Simulation summary

Task: estimate the r2SCAN on HSE06 geometries result for a complex of substitutional oxygen on the arsenic site and a gallium vacancy in zinc-blende gallium arsenide (charge -1, spin 1/2, about Cs symmetry, nucleus: As with 3 Ga at 2.43 to 2.47 Å, with the most spin, mean of 2 alike).
Answer: arsenic-75 quadrupolar coupling constant C$_Q$ 42.8 MHz and Voronoi spin population of the atom 0.242 electrons